Computed values

Crystal	Symmetry	Case	Functional	Remark	Result
La2Zn6Ge3	P-62m	-	LDA	-	D(E) averaged from about 0.4 eV below to about 0.4 eV above EF 0.180 states/eV per atom
Cu2Sb-type MnAlGe	-	substitutional Sn impurity at the Ge site, 1 of 8 replaced	r2SCAN+rVV10	-	D(E) averaged from about 0.4 eV below to about 0.4 eV above EF 0.357 states/eV per atom; spin polarisation near the Fermi level 27.69 %; net spin magnetization integrated over the cell 19.05 μB; max. atomic spin moment ms 2.715 μB
P2 Pt1 Rb4	C2/m	-	r2SCAN	-	D(E) averaged from about 0.4 eV below to about 0.4 eV above EF 0.707 states/eV per atom
La1 Si1 Zn3	I4mm	neutral La-on-Zn antisite defect (4-fold site), cell size N_atoms = 25	HSE06	-	D(E) averaged from about 0.4 eV below to about 0.4 eV above EF 0.257 states/eV per atom
Co1 In1 Zn1 Zr1	F-43m	-	HSE06	-	D(E) averaged from about 0.4 eV below to about 0.4 eV above EF 0.262 states/eV per atom
In1 Nb3	P4/mmm	neutral vacancy on the Nb sublattice (14-fold site), cell size N_atoms = 32	PBEsol	-	D(E) averaged from about 0.4 eV below to about 0.4 eV above EF 0.728 states/eV per atom
Ge3 Sc5	P6_3/mcm	substitutional Hf impurity at the Sc site (8-fold site), 1 of 20 replaced	rev-vdW-DF2	-	D(E) averaged from about 0.4 eV below to about 0.4 eV above EF 0.708 states/eV per atom
As4 Co3 Cu1 La2	P-4m2	-	LDA	-	D(E) averaged from about 0.4 eV below to about 0.4 eV above EF 0.662 states/eV per atom; spin polarisation near the Fermi level -20.50 %; max. atomic spin moment ms 0.698 μB
Pt1 S1 Se2 Y4	P2/m	-	LDA	-	D(E) averaged from about 0.4 eV below to about 0.4 eV above EF 0.572 states/eV per atom
Mn1 Pd1 Te2	R3m	substitutional Bi impurity at the Te site (next to 3 Mn and 1 Pd), 1 of 14 replaced	r2SCAN	-	D(E) averaged from about 0.4 eV below to about 0.4 eV above EF 0.483 states/eV per atom; spin polarisation near the Fermi level 19.55 %; net spin magnetization integrated over the cell 25.71 μB; max. atomic spin moment ms 4.134 μB
Ca2 Pd1 Zn7	C222	substitutional Y impurity at the Ca site, 1 of 6 replaced	HSE06	doubtful	D(E) averaged from about 0.4 eV below to about 0.4 eV above EF 0.350 states/eV per atom
C2 N2 Ti5 V3	Cm	substitutional B impurity at the C site (next to 3 Ti and 3 V), 1 of 4 replaced	HSE06	-	D(E) averaged from about 0.4 eV below to about 0.4 eV above EF 0.368 states/eV per atom
full-Heusler HfNi2Sn	-	-	r2SCAN	-	D(E) averaged from about 0.4 eV below to about 0.4 eV above EF 0.523 states/eV per atom
S1 Sb3 Te4 Y8	R-3m	substitutional W impurity at the Sb site, 1 of 6 replaced	OFR2	-	D(E) averaged from about 0.4 eV below to about 0.4 eV above EF 0.490 states/eV per atom
Ge1 La2 Si1	P2_1/m	-	r2SCAN+D3(BJ)	-	D(E) averaged from about 0.4 eV below to about 0.4 eV above EF 0.745 states/eV per atom
MAX-phase Zr2InN	-	substitutional W impurity at the Zr site, 25% W substitution	r2SCAN+D3(BJ)	-	D(E) averaged from about 0.4 eV below to about 0.4 eV above EF 0.447 states/eV per atom
Au1 Cu4 U1	F-43m	-	PBEsol	not the ground state	D(E) averaged from about 0.4 eV below to about 0.4 eV above EF 1.435 states/eV per atom; spin polarisation near the Fermi level 70.17 %; max. atomic spin moment ms 1.311 μB
Hf3CuGa3	C2/m	Zr substituting for Hf (9-fold site), 1 in 18	PBEsol	-	D(E) averaged from about 0.4 eV below to about 0.4 eV above EF 0.571 states/eV per atom
La6RhSb2	P31m	neutral Rh interstitial, 27-atom cell	r2SCAN	-	D(E) averaged from about 0.4 eV below to about 0.4 eV above EF 1.004 states/eV per atom
Fe1 Ga1	R-3m	substitutional Cu impurity at the Fe site (site 1 of 3), 1 of 13 replaced	r2SCAN	-	D(E) averaged from about 0.4 eV below to about 0.4 eV above EF 0.433 states/eV per atom; spin polarisation near the Fermi level -57.54 %; net spin magnetization integrated over the cell 27.77 μB; max. atomic spin moment ms 2.641 μB
Al1 Sr1	Cmcm	neutral vacancy on the Al sublattice (10-fold site), cell size N_atoms = 32	HSE06	-	D(E) averaged from about 0.4 eV below to about 0.4 eV above EF 0.593 states/eV per atom
Ga1 Pt1 Si1	P4/nmm	-	HSE06	-	D(E) averaged from about 0.4 eV below to about 0.4 eV above EF 0.276 states/eV per atom
Ca4SnP	P4/mmm	neutral Sn vacancy, 24-atom cell	PBEsol	-	D(E) averaged from about 0.4 eV below to about 0.4 eV above EF 0.541 states/eV per atom
Au1 P1 Sr1	P-6m2	-	OFR2	-	D(E) averaged from about 0.4 eV below to about 0.4 eV above EF 0.233 states/eV per atom
In2 Ir3 Sc2	Cm	-	PBEsol	-	D(E) averaged from about 0.4 eV below to about 0.4 eV above EF 0.572 states/eV per atom
TaW2	I4/mmm	Ti substituting for W, 1 in 18	HSE06	-	D(E) averaged from about 0.4 eV below to about 0.4 eV above EF 0.507 states/eV per atom
Al1 Sc1 Ti1 Zr1	P4/nmm	-	HISS	-	D(E) averaged from about 0.4 eV below to about 0.4 eV above EF 0.691 states/eV per atom
TiMn12	C2/m	-	vdW-DF3-opt2	-	D(E) averaged from about 0.4 eV below to about 0.4 eV above EF 1.322 states/eV per atom
SrCaSi4	P-3m1	-	PBEsol	-	D(E) averaged from about 0.4 eV below to about 0.4 eV above EF 0.222 states/eV per atom
BaAu2Sn	P63/mmc	-	PBEsol	-	D(E) averaged from about 0.4 eV below to about 0.4 eV above EF 0.505 states/eV per atom; arithmetic mean of the Voigt and Reuss shear moduli 19.85 GPa; Hill-averaged Young's modulus 52.85 GPa; C11 91.20 GPa; C12 48.67 GPa; C13 35.29 GPa
G-phase Ti6Co7Al16	-	substitutional W impurity at the Ti site, 1 of 6 replaced	r2SCAN	-	D(E) averaged from about 0.4 eV below to about 0.4 eV above EF 0.567 states/eV per atom
Ge2 P2 Sr1	R-3m	-	rev-vdW-DF2	-	D(E) averaged from about 0.4 eV below to about 0.4 eV above EF 0.072 states/eV per atom